When scandium and niobium co-doped HfO2, antipolar orthorhombic phase (Pbca), at 3.12% and 3.12% of cation sites, respectively (σ = 0, single SQS configuration, Hf30ScNbO64) is calculated with HSE06 on r2SCAN+rVV10 geometries (remark: not checked against measurements), the highest filled level relative to the polar Pca21 phase's (aligned at the anions) is -0.13 eV and the lowest empty level relative to the polar Pca21 phase's (aligned at the anions) is -0.04 eV.